{"compound": "a-In–Ga–Zn–O with cation ratio In:Ga:Zn = 2:2:1", "system": "In atom (with a share of the trapped electrons; neighbours O at 2.15, 2.18, 2.27, 2.31 and 2.39 Å; nearest metal In at 2.83 Å; 2.74 Å from the defect) at interstitial H (charge -1; as a hydroxyl; nearest metals Ga at 2.4 Å, In at 2.6 Å, In at 2.7 Å, In at 3.2 Å and In at 3.2 Å)", "method": "DFT (r2SCAN)", "remark": "not checked against measurements; a learned potential made the glass; metals trap two of the electrons, and in HSE06 such forms are almost never as stable as charge +1; includes a lasting rearrangement of the glass; without the cell's charged background, about 0.2 eV higher per unit of positive charge; with the core hole its sign may differ", "In 1s binding energy shift without final-state effects, relative to the In average in the defect-free film [eV]": 0.19, "initial-state ΔBE(In 1s) vs. the same atom without the defect [eV]": 0.43}
{"compound": "gas-phase ion-pair formation e⁻ + MgCp(NCO) → Mg(NCO)⁺ + Cp⁻ + e⁻", "method": "r²SCAN-D4//ωB97X-D3(BJ)", "remark": "not checked against measurements", "reaction threshold energy from thermochemistry at 0 K [eV]": 9.60}
{"compound": "SiH(CH₃)₂* → SiHCH₃* + CH₃* on Cu(111)", "method": "rev-vdW-DF2", "remark": "this method missed its lab check", "intrinsic activation energy of the surface step, from the adsorbed reactant [eV]": 1.25}
{"compound": "quartz (silicon dioxide)", "space_group": "P3₂21, trigonal", "system": "F at an interstitial site, charge 0, C1 symmetry, atom: the defect's F, with 1 Si as neighbours", "method": "PBEsol at r²SCAN's lattice", "ωE (stiffest axis, all other atoms clamped) [cm-1]": 564}
{"compound": "amorphous InGaZnO4 of low density (5.53 g/cm³)", "system": "H atom (neighbours Ga at 1.67 Å (which has 4 O), In at 2.00 Å (5 O); nearest O at 2.46 and 2.53 Å) at an O vacancy holding one H (charge 0; as H on metal; the missing O was bonded to 3 In and 1 Ga; nearest metals Ga at 1.9 Å, In at 2.3 Å, In at 2.5 Å, In at 2.8 Å and In at 2.9 Å)", "method": "DFT (r2SCAN)", "remark": "a learned potential made the glass; this form is never the stable one in HSE06", "spin-up minus spin-down s-electron count in the atomic PAW sphere [electrons]": 0.006}
{"compound": "ligand-exchange channel leading from Si(CH₃)₃(N(CH₃)₂) + BH₃ to SiH(CH₃)₂(N(CH₃)₂) + BH₂CH₃ in the gas phase", "method": "PW6B95-D3(BJ)//ωB97X-D3(BJ)", "remark": "not checked against measurements", "ΔH‡(298 K) relative to separated reactants on the singlet surface [kJ/mol]": 24.3}
{"compound": "silicon carbide", "space_group": "P6₃mc, hexagonal", "system": "Sc on Si's site at the single Shockley stacking fault (4,2) on (0001), 6H stacking, Zhdanov indices ordered towards the Si face, total charge -1 e", "method": "DFT (r2SCAN)", "remark": "not checked against measurements", "dopant segregation energy at the site closest to the fault plane, taken from the side of the polar fault with the lower dopant energy, negative values meaning segregation is favored [eV]": 0.164, "minimum segregation energy over sites near the planar fault, for the side of the polar fault on which the defect has the lower energy, negative if bound to the fault [eV]": -0.064}
{"compound": "H interstitial near the SiO₂–Si(111) interface", "system": "z = 5.3 Å into a-SiO₂ (z = 0 at interface 2), nearest bonded atoms 1 O at q = +1 and 1 Si at q = -1", "method": "hybrid DFT (HSE06)", "remark": "one site in one model; this method missed its lab check", "isotropic HFCC (1H) of the atom with the largest spin population, charge state 0 [MHz]": 1464.3}
{"compound": "amorphous Ga-Zn mixed oxide with a molar Ga-to-Zn ratio of 1:1", "system": "Ga atom (bonded to 4 O; 3.30 Å from the defect) at interstitial H (charge -1; as a hydroxyl; nearest metals Ga at 2.3 Å, Zn at 2.5 Å, Zn at 2.8 Å, Zn at 2.9 Å and Zn at 3.0 Å)", "method": "LAK on r²SCAN geometries", "remark": "such values missed their lab check; a learned potential made the glass; metals trap two of the electrons, and in HSE06 such forms are almost never as stable as charge +1; includes a lasting rearrangement of the glass", "NQCC C_Q for Ga-71 [MHz]": -16.8}
{"compound": "[In(H₂O)₆]³⁺(aq) + H₂PO₂⁻(aq) ⇌ [In(H₂PO₂)(H₂O)₅]²⁺(aq) + H₂O", "system": "ligand, in any protonation state: hypophosphite", "method": "r²SCAN-D4/SMD//B3LYP-D4 with no outer waters", "remark": "the same calculation in ωB97M-V/SMD missed its lab check; the method's mean absolute error on like measurements is 8.8 log units", "log10 of the complex formation constant at 25 °C": 11.6}
{"compound": "(121) twin boundary of MnP-structured NiSi", "method": "DFT (r2SCAN)", "remark": "not checked against measurements", "W_sep [J m-2]": 3.02}
{"compound": "NH₂/NH-terminated amorphous Si₃N₄ (4.3 NH₂/nm², 4.3 NH/nm²)", "system": "reaction MoOF4 → MoOF3* + F* at a full inhibitor layer of acetic acid (bound by AcOH + NH2* → C2H3O2* + NH3; 4.3 per nm²), 1.16 nm² supercell", "method": "optB88-vdW//r²SCAN+rVV10", "remark": "not checked against measurements; from a constrained structure, not a true saddle; its edge-sharing tetrahedra may be unusually reactive; one patch of a glass that a learned potential made; the slab has a lower form; the true top may be higher", "transition-state energy relative to the separated reactants [eV]": -0.11, "activation barrier from the adsorbed state [eV]": 1.18, "transition-state destabilization by the inhibitor (positive if raised), inhibited minus uninhibited surface at their respective best sites [eV]": 0.32}